With DFT (PBEsol), we obtain for Ba<sub>2</sub>PbS<sub>3</sub> (barium lead sulfide) [P-3m1, trigonal] (17% unlike-species pairs, P-3m1 ordering) a formation energy of -1.60 eV/atom.
With DFT-LDA, we obtain for Nb<sub>2</sub>Ir<sub>3</sub>Ru<sub>3</sub> intermetallic [P-3m1, trigonal] a formation energy of -0.35 eV/atom.
With PET-MAD-S 1.6 (machine-learned potential), we obtain for ScInTe2 [P-3m1] a formation energy of -0.99 eV/atom.
With DFT (PBEsol), we obtain for Mg<sub>2</sub>RbCsSbP [P-3m1, trigonal] a formation energy of -0.42 eV/atom.
Calculations on ScHf<sub>2</sub>As (scandium hafnium arsenide) [Cmcm, orthorhombic] with r2SCAN meta-GGA yield a formation energy of -0.72 eV/atom.
With RPA@PBEsol, we obtain for FeRh<sub>2</sub>Ga intermetallic [P4/mmm, tetragonal] (remark: doubtful: it includes the strain energy of another functional's geometry) a formation energy of -0.48 eV/atom.
With r2SCAN meta-GGA, we obtain for CoIn<sub>8</sub> intermetallic [P-62m, hexagonal] a formation energy of 0.04 eV/atom.
With PET-OMAD-S (machine-learned potential), we obtain for Ta<sub>3</sub>NbSi<sub>2</sub> (tantalum niobium silicide) [Cmcm, orthorhombic] a formation energy of -0.61 eV/atom.
With SevenNet-0 (machine-learned potential), we obtain for Co<sub>3</sub>Ge<sub>2</sub> (cobalt germanide) [P4/mmm, tetragonal] a formation energy of -0.08 eV/atom.
Calculations on Ta<sub>2</sub>MoSe<sub>3</sub>Te<sub>3</sub> [P3m1, trigonal] with rev-vdW-DF2 yield a formation energy of -0.47 eV/atom.
Calculations on Ga<sub>2</sub>TeSe<sub>2</sub> [P1, triclinic] with DFT (PBEsol) yield a formation energy of -0.45 eV/atom.
Calculations on Sr<sub>3</sub>VN<sub>3</sub> (strontium vanadium nitride) [Cmcm, orthorhombic] with r2SCAN meta-GGA yield a formation energy of -1.13 eV/atom.
With HSE06 hybrid DFT, we obtain for HfZr<sub>3</sub>Pb<sub>2</sub>As<sub>2</sub> (hafnium zirconium lead arsenide) [P3m1, trigonal] a formation energy of -0.75 eV/atom.
With WC, we obtain for AlLaOSe<sub>2</sub> [P4/nmm, tetragonal] (remark: doubtful: it includes the strain energy of another functional's geometry) a formation energy of -2.04 eV/atom.
Calculations on ReCoGe [P-62m] with DFT-LDA (remark: doubtful: it includes the strain energy of another functional's geometry) yield a formation energy of 0.01 eV/atom.
With r2SCAN meta-GGA, we obtain for Ni<sub>2</sub>Cu<sub>3</sub> intermetallic [P-3m1, trigonal] a formation energy of 0.30 eV/atom.
Calculations on CBrN [R3m, rhombohedral] with DFT-LDA (remark: doubtful: it includes the strain energy of another functional's geometry) yield a formation energy of 0.41 eV/atom. Measurements on CBrN (Pmmn) find a formation enthalpy of 33.58 kcal/mol (298 K).
With PET-OMat-S (machine-learned potential), we obtain for α-molybdenum diboride [P6/mmm, hexagonal] a formation energy of -0.30 eV/atom. In experiments on it, the formation enthalpy is -96.2 kJ/mol (hexagonal, 298 K).
With SevenNet-l3i5 (machine-learned potential), we obtain for SrNiGe<sub>2</sub> (strontium nickel germanide) [Cmcm, orthorhombic] a formation energy of -0.54 eV/atom.
With HSE06 hybrid DFT, we obtain for Na<sub>2</sub>HgSnSe<sub>4</sub> (sodium mercury tin selenide) [I-42m, tetragonal] a formation energy of -0.71 eV/atom.
With DFT (PBEsol), we obtain for Sr<sub>2</sub>Pt<sub>6</sub>Sn intermetallic [C2/m, monoclinic] a formation energy of -0.62 eV/atom.
With DFT-LDA, we obtain for NbWTe5 [P21/m, #11] (remark: doubtful: it includes the strain energy of another functional's geometry) a formation energy of -0.18 eV/atom.
With r2SCAN meta-GGA, we obtain for Ag<sub>9</sub>Cu intermetallic [C2/m, monoclinic] a formation energy of 0.03 eV/atom.
With vdW-DF-cx, we obtain for Cr<sub>3</sub>Fe intermetallic [P6<sub>3</sub>/mmc, hexagonal] (remark: doubtful: it includes the strain energy of another functional's geometry) a formation energy of 0.28 eV/atom.